DFT results

An O vacancy holding one H (charge -1; with two electrons trapped on metals) in low-density a-InGaZnO4 (ρ = 4.75 g/cm³) was studied in r2SCAN (remark: not checked against measurements; a learned potential made the glass; without the cell's charged background, about 0.2 eV higher per unit of positive charge; with the core hole its sign may differ; most sites may ionize in a larger cell; some sites aren't minima in HSE06; some sites include a lasting rearrangement of the glass; most sites are probably less stable than at charge +1), where its initial-state O 1s ⟨EB(with defect) − EB(without defect)⟩ over the same O atoms within 4 Å of the defect (average of 26 sites) equals -0.13 eV, its minimum over 26 defect sites of the mean initial-state O 1s core-level binding-energy shift of O atoms within 4 Å of the defect, relative to the same atoms without the defect equals -0.39 eV and its initial-state O 1s binding energy shift (averaged over O atoms within 4 Å of the defect, relative to the same atoms in the defect-free structure, maximum of 26 sites) equals 0.17 eV.
Within r2SCAN, an O atom (bonded to 2 Ga and 2 Zn; 3.91 Å from the defect) at an O vacancy with one H 2.3 Å away (charge -1; as H on metal; the missing O was bonded to 2 In and 2 Ga; the metals nearest to the vacant site are In at 1.8 Å, Ga at 2.2 Å, In at 2.4 Å, Ga at 2.4 Å and In at 2.8 Å) in amorphous In-Ga-Zn oxide (In:Ga:Zn = 3:2:1) (remark: not checked against measurements; a learned potential made the glass; metals trap two of the electrons, and in HSE06 such forms are almost never as stable as charge +1; without the cell's charged background, about 0.2 eV higher per unit of positive charge; with the core hole its sign may differ) is found to have a ΔEB(O 1s, initial state) with respect to the pristine-film O average of 0.51 eV and an initial-state O 1s core-level shift (CLS) from the same atom's binding energy in the pristine structure of 0.11 eV.
Within r2SCAN, an O atom (neighbours Ga at 1.87 Å (which has 4 O), Zn at 1.97 Å (4 O), Zn at 2.05 Å (4 O), Zn at 2.07 Å (4 O)) in Ga-Zn-O in the amorphous phase (Ga:Zn at. ratio 1:1) (defect-free quenched configuration #7) (remark: not checked against measurements; a learned potential made the glass) is found to have a ΔEB(O 1s, initial state) with respect to the pristine-film O average of 0.31 eV.
An O atom (bonded to 3 Ga; 2.48 Å from the defect) at an O vacancy holding two H (charge 0; as two H on metals; the missing O was bonded to 1 In and 2 Ga; nearest metals Ga at 1.6 Å, Ga at 2.1 Å, In at 2.4 Å, Ga at 3.2 Å and Ga at 3.6 Å) in amorphous In-Ga oxide (In:Ga = 1:5) was studied in r2SCAN (remark: not checked against measurements; a learned potential made the glass; with the core hole its sign may differ), where its ΔEB(O 1s, initial state) with respect to the pristine-film O average equals 0.31 eV and its initial-state O 1s core-level shift (CLS) from the same atom's binding energy in the pristine structure equals 0.04 eV.